First-principles data

| Crystal | Space group | System | Method | Result | experiment |
|---|---|---|---|---|---|
| SnGeSe2 | Pm | +0.75% uniaxial strain along [010] | r²SCAN+rVV10 | harmonic average of the effective mass of holes over crystal directions 0.328 mₑ; strain energy Es 0.208 meV/atom; σ (uniaxial, tension positive) 0.375 GPa | - |
| bridgmanite (MgSiO3) | - | - | MACE-MPA-0 (machine-learned potential) | formation enthalpy -2.74 eV atom⁻¹ | formation enthalpy -1445.1 kJ/mol (perovskite (orthorhombic), 298 K) |